With r²SCAN, we obtain for monoclinic Sr3Ca2Si2N6 [C2/c] an average Bader charge of Sr of 1.48 e, an average Bader charge of Ca of 1.45 e, an average Bader charge of Si of 3.08 e and an average Bader charge of N of -2.25 e.
Calculations on monoclinic Pb2InBr5 [P2_1/c] with r²SCAN+rVV10 yield an average Bader charge of Pb of 1.22 e, an average Bader charge of In of 0.76 e and an average Bader charge of Br of -0.64 e.
Calculations on triclinic C8H24N6NiO4 [P-1] with r²SCAN+rVV10 yield an average Bader charge of N of -0.60 e, an average Bader charge of H of 0.12 e, an average Bader charge of Ni of 1.16 e, an average Bader charge of C of 0.25 e and an average Bader charge of O of -0.62 e.
With r²SCAN, we obtain for tetragonal LaNiRhSi2 [I-4m2] an average Bader charge of La of 1.54 e, an average Bader charge of Ni of -0.32 e, an average Bader charge of Rh of -1.11 e and an average Bader charge of Si of -0.06 e.